Calculated properties

Crystal  Space group  Theory  Compression modulus [GPa]
AgCd5  P-6m2  DFT (PBEsol)  71